First-principles data

[r²SCAN on r²SCAN+rVV10 geometries] free-standing Hf0.5Zr0.5O2 slab (parent phase: polar orthorhombic Pca21, orientation: (001), cation layers: 6), polar axis c, Hf and Zr in alternate planes, in-plane lattice relaxed, with areas as cut, with 1 × (OH⁻ added on the positive face and H⁺ added on the negative face) per 26 Å² cell (remark: not checked against measurements; rough, as the bare film leaves this phase): energy change from the bare film (per pair of charges put on the faces, taking up H2O, negative if favorable) = 0.761 eV
[r²SCAN on r²SCAN+rVV10 geometries] free-standing HfO2 slab (parent phase: polar orthorhombic Pca21, orientation: (011), cation layers: 8), polar axis c, at +3% biaxial strain, with 1 × (OH⁻ added on the positive face and H⁺ added on the negative face) per 39 Å² cell (remark: not checked against measurements; rough, as the bare film leaves this phase): energy change from the bare film (per pair of charges put on the faces, taking up H2O, negative if favorable) = -1.187 eV
[LDA on r²SCAN+rVV10 geometries] a free-standing (001) film of 6 cation layers cut from polar orthorhombic (Pca21) ZrO2, polar axis c, with 2 H2O taken up on each face and 1 × (H⁺ taken off on the positive face and H⁺ added on the negative face) per 27 Å² cell (remark: not checked against measurements; rough, as the bare film leaves this phase): energy change from the bare film (per cell, taking up H2O, negative if favorable) = -8.448 eV